Task: estimate the DFT-r2SCAN result for monoclinic Na2YScSeS3 (Pm).
Answer: volume 22 Å3/atom